With DFT (r2SCAN), we obtain for orthorhombic WMo₂Ge₆ (010) in Immm (16.4-Å-thick slab) a mean nearest-neighbour distance of 2.656 angstrom, a slab thickness between the outermost nuclei of 14.93 angstrom and a minimum atomic pair distance r_min of 2.622 angstrom.
With DFT (r2SCAN), we obtain for the (100) surface of ZrRhAg2 in I4/mmm (7.6 Å film) a mean nearest-neighbour distance of 2.656 angstrom, a slab thickness between the outermost nuclei of 6.037 angstrom and a minimum atomic pair distance r_min of 2.527 angstrom.
With DFT (r2SCAN), we obtain for tetragonal Sc₂CuGa₂ (100) in P4/mbm (9.7-Å-thick slab) a mean nearest-neighbour distance of 2.608 angstrom, a slab thickness between the outermost nuclei of 8.597 angstrom and a minimum atomic pair distance r_min of 2.453 angstrom.
Calculations on tetragonal CaPtAuAl₂ (100) in P4/nmm (8.6-Å-thick slab) with DFT (r2SCAN) yield a mean nearest-neighbour distance of 2.623 angstrom, a slab thickness between the outermost nuclei of 6.938 angstrom and a minimum atomic pair distance r_min of 2.453 angstrom.
Calculations on the (010) facet of orthorhombic gallium niobate (GaNbO₄) in Pnc2 (7.0-Å-thick slab) with hybrid DFT (HSE06) yield a mean nearest-neighbour distance of 1.797 angstrom, a slab thickness between the outermost nuclei of 7.553 angstrom and a minimum atomic pair distance r_min of 1.701 angstrom.
Calculations on orthorhombic ScTiIr (100) in Pnma (9.7-Å-thick slab) with DFT (r2SCAN) yield a mean nearest-neighbour distance of 2.588 angstrom, a slab thickness between the outermost nuclei of 9.071 angstrom and a minimum atomic pair distance r_min of 2.398 angstrom.
Calculations on tetragonal NaAlPo₂ (101) in I4/mcm (5.3-Å-thick slab) with DFT-PBEsol yield a mean nearest-neighbour distance of 2.876 angstrom, a slab thickness between the outermost nuclei of 3.737 angstrom and a minimum atomic pair distance r_min of 2.719 angstrom.
Calculations on tetragonal TaPt (101) in P4/mmm (13.8-Å-thick slab) with DFT (r2SCAN) yield a mean nearest-neighbour distance of 2.772 angstrom, a slab thickness between the outermost nuclei of 11.52 angstrom and a minimum atomic pair distance r_min of 2.744 angstrom.
With DFT (r2SCAN), we obtain for hexagonal Hf₃PtAl₃Ge₂ (101̄0) in P6̄2m (5.9-Å-thick slab) a mean nearest-neighbour distance of 2.631 angstrom, a slab thickness between the outermost nuclei of 4.405 angstrom and a minimum atomic pair distance r_min of 2.584 angstrom.
Calculations on a two-dimensional (2D) nanosheet of monoclinic V₂Pt₃Se₅Te₅ in Cm (1L nanosheet) with r2SCAN+D3(BJ) yield a mean nearest-neighbour distance of 2.523 angstrom, a vertical distance between the top and bottom atoms of 3.343 angstrom, a unit cell dimension a of 3.723 angstrom and a length of lattice vector b of 31.22 angstrom.
With hybrid DFT (HSE06), we obtain for trigonal ScAgSe₂ (101̄0) in P3̄m1 (16.7-Å-thick slab) a mean nearest-neighbour distance of 2.707 angstrom, a slab thickness between the outermost nuclei of 15.68 angstrom and a minimum atomic pair distance r_min of 2.603 angstrom.
With DFT (r2SCAN), we obtain for wurtzite aluminium phosphide (112̄0) (15.4-Å-thick slab) a mean nearest-neighbour distance of 2.340 angstrom, a slab thickness between the outermost nuclei of 13.81 angstrom and a minimum atomic pair distance r_min of 2.289 angstrom.
Calculations on a two-dimensional (2D) nanosheet of monoclinic TaMnTe₂ in P2₁/c (1L nanosheet) with rVV10 yield a mean nearest-neighbour distance of 2.544 angstrom, a vertical distance between the top and bottom atoms of 4.686 angstrom, a unit cell dimension a of 6.269 angstrom and a length of lattice vector b of 7.984 angstrom.
Calculations on rhombohedral KAgF₆ (112̄0) in R3̄m (7.7-Å-thick slab) with hybrid DFT (HSE06) yield a mean nearest-neighbour distance of 1.995 angstrom, a slab thickness between the outermost nuclei of 6.635 angstrom and a minimum atomic pair distance r_min of 1.871 angstrom.
With DFT (r2SCAN), we obtain for trigonal TiMn₂O₆ (101̄0) in P3̄1m (8.3-Å-thick slab) (remark: not the ground state) a mean nearest-neighbour distance of 1.802 angstrom, a slab thickness between the outermost nuclei of 7.071 angstrom and a minimum atomic pair distance r_min of 1.748 angstrom.
Calculations on tetragonal VMn₅Ga₄ (101) in P4/mmm (11.1-Å-thick slab) with DFT-PBEsol (remark: doubtful) yield a mean nearest-neighbour distance of 2.485 angstrom, a slab thickness between the outermost nuclei of 11.43 angstrom and a minimum atomic pair distance r_min of 2.336 angstrom.
Calculations on a slab cut parallel to the (100) plane of Hf₂Co₂In (approximately 7 Å thick, indexed in the ordered unit cell, with Ir on the outermost Co sites) with DFT-PBEsol yield a mean nearest-neighbour distance of 2.600 angstrom, a vertical distance between the top and bottom atoms of 5.657 angstrom and a nearest-neighbour separation between a substitutional atom and the host film of 2.586 angstrom.
With DFT (r2SCAN), we obtain for monoclinic Nb₃Rh₇ (100) in C2/m (20.6-Å-thick slab) a mean nearest-neighbour distance of 2.632 angstrom, a slab thickness between the outermost nuclei of 19.03 angstrom and a minimum atomic pair distance r_min of 2.490 angstrom.
With r2SCAN+D3(BJ), we obtain for a two-dimensional (2D) nanosheet of monoclinic TaMoS₂Se₂ in P2/m (1L nanosheet) a mean nearest-neighbour distance of 2.466 angstrom, a vertical distance between the top and bottom atoms of 3.212 angstrom, a unit cell dimension a of 3.330 angstrom and a length of lattice vector b of 5.775 angstrom.
With hybrid DFT (HSE06), we obtain for the (100) facet of orthorhombic antimony oxysulfide (Sb₂OS₂) in Cmc2₁ (5.8-Å-thick slab) a mean nearest-neighbour distance of 2.178 angstrom, a slab thickness between the outermost nuclei of 4.309 angstrom and a minimum atomic pair distance r_min of 1.913 angstrom.
With DFT (r2SCAN), we obtain for monoclinic AuAsTe (100) in C2/m (22.9-Å-thick slab) a mean nearest-neighbour distance of 2.543 angstrom, a slab thickness between the outermost nuclei of 21.70 angstrom and a minimum atomic pair distance r_min of 2.448 angstrom.
Calculations on tetragonal Y₂Pt₂Sn (100) in P4/mbm (3.8-Å-thick slab) with DFT (r2SCAN) yield a mean nearest-neighbour distance of 2.736 angstrom, a slab thickness between the outermost nuclei of 2.137 angstrom and a minimum atomic pair distance r_min of 2.713 angstrom.
Calculations on tetragonal Rh₃Pd (100) in I4/mmm (7.6-Å-thick slab) with DFT (r2SCAN) yield a mean nearest-neighbour distance of 2.649 angstrom, a slab thickness between the outermost nuclei of 5.860 angstrom and a minimum atomic pair distance r_min of 2.627 angstrom.
Calculations on rhombohedral Ru₂Rh₂Co₃ (112̄0) in R3m (6.5-Å-thick slab) with DFT (r2SCAN) (remark: doubtful) yield a mean nearest-neighbour distance of 2.451 angstrom, a slab thickness between the outermost nuclei of 5.172 angstrom and a minimum atomic pair distance r_min of 2.308 angstrom.
Calculations on a (100) film of PdGa3 (about 8 Å thick, with Si for the outermost Ga) with DFT-PBEsol yield a mean nearest-neighbour distance of 2.444 angstrom, a vertical distance between the top and bottom atoms of 6.439 angstrom and a nearest-neighbour separation between a substitutional atom and the host film of 2.319 angstrom.
Calculations on monoclinic CsRbBi₂S₄ (100) in C2 (7.8-Å-thick slab) with DFT (r2SCAN) yield a mean nearest-neighbour distance of 2.753 angstrom, a slab thickness between the outermost nuclei of 5.589 angstrom and a minimum atomic pair distance r_min of 2.532 angstrom.
With DFT (r2SCAN), we obtain for tetragonal TiFe₂Al₅ (100) in I4/mmm (9.8-Å-thick slab) a mean nearest-neighbour distance of 2.578 angstrom, a slab thickness between the outermost nuclei of 7.883 angstrom and a minimum atomic pair distance r_min of 2.433 angstrom.
Calculations on the (001) surface of YIrSn in Pnma (8.0 Å film) with DFT (r2SCAN) yield a mean nearest-neighbour distance of 2.720 angstrom, a slab thickness between the outermost nuclei of 6.539 angstrom and a minimum atomic pair distance r_min of 2.668 angstrom.
With DFT (r2SCAN), we obtain for tetragonal Nb₅Ru (110) in P4/mmm (9.1-Å-thick slab) a mean nearest-neighbour distance of 2.716 angstrom, a slab thickness between the outermost nuclei of 6.866 angstrom and a minimum atomic pair distance r_min of 2.547 angstrom.
With hybrid DFT (HSE06), we obtain for trigonal MgCd₂Zn₃S₆ (101̄0) in P31m (5.9-Å-thick slab) a mean nearest-neighbour distance of 2.332 angstrom, a slab thickness between the outermost nuclei of 4.201 angstrom and a minimum atomic pair distance r_min of 2.252 angstrom.
With DFT (r2SCAN), we obtain for orthorhombic Cr₃CAs (110) in Cmcm (5.6-Å-thick slab) (remark: not the ground state; doubtful) a mean nearest-neighbour distance of 2.048 angstrom, a slab thickness between the outermost nuclei of 5.431 angstrom and a minimum atomic pair distance r_min of 1.883 angstrom.
Calculations on tetragonal Sn₅As₄P (100) in I4/mmm (8.0-Å-thick slab) with DFT (r2SCAN) yield a mean nearest-neighbour distance of 2.700 angstrom, a slab thickness between the outermost nuclei of 6.809 angstrom and a minimum atomic pair distance r_min of 2.578 angstrom.